- Na14Hg (space group P42/mnm): DFT (r2SCAN) calculated band-gap energy 0.00 eV
- Ba1 O5 Sr4 (space group R-3m): DFT (r2SCAN) K0 89 GPa
- Ge1 Tc2 V1 (space group Fm-3m): r2SCAN+rVV10, harmonic r2SCAN wavenumber of the lowest Γ-point optical phonon (negative when imaginary) 187 cm^-1, highest zone-centre mode frequency from r²SCAN, neglecting LO–TO splitting 239 cm^-1, r2SCAN frequency of the softest cell-doubling mode (imaginary shown as negative) 112 cm^-1, frequency of the most unstable phonon mode from r2SCAN (negative, or 0 if all modes are stable) 0 cm^-1, maximum phonon frequency (r2SCAN) 290 cm^-1, first moment of the normalized r2SCAN phonon density of states 199 cm^-1
- K2 Mg6 Na1 O12 Rb1 Sn2 (space group C2/m): hybrid DFT (HSE06) calculated band-gap energy 5.05 eV